compound & symmetry & functional & remark & result \\
\hline
AgBSe2 & I-42d & DFT-HSE06 & - & theoretical energy band gap 2.6 eV \\
IrRuBaAs2 & I-4m2 & PET-OMAD-S (machine-learned potential) & - & ΔE_f -0.7 eV per atom \\
Cu3In & Pm-3m & HSEsol & - & lowest Γ-point phonon frequency excluding acoustic modes (imaginary reported as negative) 117.7 1/cm \\
MoZrTa2P4 & P3m1 & DFT-PBEsol & - & electronic density of states near the Fermi level (within about 0.2 eV) 0.306 states/eV per atom; polycrystalline shear modulus in the Voigt-Reuss-Hill approximation 121.2 GPa; polycrystalline Young's modulus (Hill) 301.6 GPa; C11 286.8 GPa; C12 110.6 GPa; C13 152.7 GPa \\
Cu2Ge & Fm-3m & DFT-r2SCAN & - & electronic density of states near the Fermi level (within about 0.2 eV) 0.368 states/eV per atom; Fermi-surface average of v_F 10.75 10⁵ m/s \\
CAS2 & P-3 & DFT-r2SCAN & without LO-TO splitting & highest-frequency Γ mode without LO–TO splitting 1185 1/cm \\
Cd6TeSe5 & P31m & DFT-r2SCAN & - & electron band mass 0.10 m0 \\
potassium hexafluorostannate(IV) & P-31m & r2SCAN+D3(BJ)-ATM & without LO-TO splitting & highest-frequency Γ mode without LO–TO splitting 572 1/cm \\